{"compound": "TiCrP", "space_group": "P-62m", "system": "As on the P site (6-fold site), 16.7% As", "method": "r2SCAN", "density of states within about 0.4 eV of the Fermi level [states/eV per atom]": 0.615}
{"compound": "ordered Mg0.5Zn0.5Se", "space_group": "P3m1", "method": "PBEsol", "hole mass (harmonic mean over directions) [m_e]": 0.336, "shear modulus (Hill average) [GPa]": 19.23, "Young's modulus (Hill average) [GPa]": 51.72, "elastic constant C11 [GPa]": 82.72, "elastic constant C12 [GPa]": 43.71}
{"compound": "ordered AlP0.5As0.25Sb0.25", "space_group": "Cm", "system": "(010) surface, 4.1 Å film", "method": "PBE+D4", "remark": "doubtful: it includes the strain energy of another functional's geometry", "surface energy [J/m²]": 0.77}
{"compound": "IrSn2", "space_group": "Fm-3m", "system": "Al on the Sn site, 1 in 16", "method": "optB88-vdW", "remark": "doubtful: it includes the strain energy of another functional's geometry", "substitution energy [eV]": -0.76}
{"compound": "GaS (gallium(II) sulfide)", "space_group": "R-3m", "system": "two-dimensional structure, 3 layers", "method": "PBE+D3(BJ)", "hole mass (harmonic mean over directions) [m_e]": 4.499}
{"compound": "Cr3P", "space_group": "I-4", "method": "PBE", "remark": "doubtful", "density of states within about 0.4 eV of the Fermi level [states/eV per atom]": 1.005}
{"compound": "CaPdPb", "space_group": "P-62m", "method": "PBE", "density of states within about 0.4 eV of the Fermi level [states/eV per atom]": 0.474}
{"compound": "HfZrC2", "space_group": "P4/nmm", "method": "PBEsol", "volume [Å³ per atom]": 12.5}
{"compound": "Zr8C7N", "space_group": "Fm-3m", "method": "WC", "remark": "doubtful: it includes the strain energy of another functional's geometry", "energy of mixing from ZrN and ZrC in the Fm-3m structure [meV/atom]": -22.76}
{"compound": "Ta3NbGe2Se2", "space_group": "C2", "method": "PBE", "energy of mixing from Nb2GeSe and Ta2GeSe in the Imm2 structure [meV/atom]": 1.379}
{"compound": "SnPb3O4", "space_group": "I4mm", "method": "HSEsol", "theoretical widest gap near the Fermi level [eV]": 1.497, "theoretical gap between filled and empty levels [eV]": 1.497}
{"compound": "Al2CS", "space_group": "R3m", "system": "(11-20) surface, 8.5 Å film", "method": "PBE", "density of states within about 0.2 eV of the Fermi level [states/eV per atom]": 0.257}
{"compound": "ordered BaZn0.5Cd0.5OSe", "space_group": "Pm", "method": "HSE03", "remark": "doubtful: it includes the strain energy of another functional's geometry", "energy of mixing from BaZnOSe and BaCdOSe in the Pm structure [meV/atom]": 8.973}
{"compound": "TaSiCSn", "space_group": "Pmm2", "system": "neutral Ta vacancy, 32-atom cell, from the pure elements", "method": "PBEsol", "remark": "doubtful: it includes the strain energy of another functional's geometry", "defect formation energy [eV]": 0.78}
{"compound": "Pb2TiSnO6", "space_group": "Pmm2", "system": "neutral O vacancy (site 1 of 5), 30-atom cell", "method": "PW91", "theoretical widest gap near the Fermi level [eV]": 1.424, "theoretical gap between filled and empty levels [eV]": 0.173}
{"compound": "YInAl2O6", "space_group": "R32", "method": "MACE-MPA-0 (machine-learned potential)", "energy of formation [eV per atom]": -2.88}